First-principles data

crystal  symmetry  system  method  remark  energy barrier for migration parallel to [001] [eV]  migration barrier in all three dimensions [eV]  solution energy at the highest saddle point, relative to bulk Na [eV]  relative energy of the true interstitial configuration, referenced to the most stable configuration with the atom on a host site [eV]  migration barrier for purely interstitial diffusion, without occupying a host lattice site [eV]
TiAlN<sub>2</sub>  I4<sub>1</sub>/amd, tetragonal  Na hopping between interstitial positions, alloy with an ordered atomic arrangement  PBEsol on r²SCAN geometries  not checked against measurements; a lower, disordered structure isn't counted  1.12  1.32  10.53  0.94  0.18